DFT results

With PBEsol on rescaled r2SCAN geometries, we obtain for phosphorus in an interstitial position in IrAl [Pm-3m] (lowest-energy site, P coordinated by 2 Al and 4 Ir, relative to gas-phase P2) (remark: not checked against measurements; the real crystal is probably full of vacancies, unlike this ideal one; the small cell strains the interstitial, raising its energy) a solution energy (without zero-point energy) of 5.26 eV and a solution energy (with zero-point energy from r2SCAN) of 5.32 eV. With r²SCAN, we obtain for substitutional aluminum on the gallium site complexed with a gallium monovacancy in InGaZnO<sub>4</sub> (IGZO) [P2/m] (Ga and Zn ordered in rows, charge -3, atom: O with 1 Al at 1.73 Å and 2 Zn at 1.88 to 2.01 Å, 1.7 Å from the defect) a Bader charge of O (ground state) of -1.44 e and a change in the Bader charge of O (from the perfect crystal) of -0.14 e. Calculations on the type A step (close-packed edge, {100}-type riser) between (111) terraces of Cu (copper) [Fm-3m] (not reconstructed, height of one monolayer) with r2SCAN+rVV10 on rescaled PBEsol geometries (remark: not checked against measurements; not resolved from the numerical error) yield a step-step repulsion coefficient A (in an energy per length of A/w² for terraces of width w) of -11 meV Å. Calculations on the reaction Ru(EtCp)2 → C14H17Ru* + H* (by C-H scission; Ru(EtCp)2 = bis(ethylcyclopentadienyl)ruthenium) at a full inhibitor layer of butanethiol (bound by BuSH → C4H9S* + ½ H2; 5.9 per nm²) on clean (110) surface of molybdenum (at a gas pressure of 10 Pa, in a 1.54 nm² simulation cell) with transition-state theory on rev-vdW-DF2//r2SCAN+rVV10 (remark: not checked against measurements; from a constrained structure, not a true saddle; the final products' energy is unknown; the inhibitors move aside, over an unknown barrier; with estimated vibrations) yield a log10 of the net rate per site in s⁻¹, ignoring competing reactions (150 °C) of -51.2, a log10 of the net rate per site in s⁻¹, ignoring competing reactions (250 °C) of -41.8 and a log10 of the net rate per site in s⁻¹, ignoring competing reactions (350 °C) of -35.3.